Crystal  System  Method  Remark  Core-level Hf 4f7/2 binding energy (from the vacuum level of the adsorbate-free surface, calibrated to one measured line) [eV]
clean monoclinic HfO2(001) surface  surface Hf atom (bonded to 4 O, and to F of the adsorbate; 0.6 Å below the adsorbate-free surface's top heavy atom) beside reacted MoF6 (split into F4Mo (on Hf and O) and 2 × F (on Hf)), surface concentration Γ = 0.95 nm⁻²  r2SCAN ΔSCF on r2SCAN+rVV10 geometries  its lab check passed, but had no case like this; the surface is metastable, as it has a lower form; its calibration, in a metal, may not carry over; other products may be lower; less sure for a transition metal in a compound  22.21